Calculated properties

Formula & Space group & System & Theory & Remark & Isotropic ¹¹⁹Sn hyperfine coupling a [MHz] & Axial ¹¹⁹Sn hyperfine coupling b (A∥ = a + 2b) [MHz] \\
\hline
monoclinic HfO2 & P2_1/c, #14 & Sn-on-Hf substitution paired with a Sn-on-Hf substitution (SnHf–SnHf), charge +1, spin 1/2, about C1 symmetry, nucleus: Sn with 6 O at 2.03 to 2.20 Å, part of the defect, 3.88 Å from the atom with the most spin & DFT-HSE06 & the isotropic part lacks core polarization & 16.6 & 0.44 \\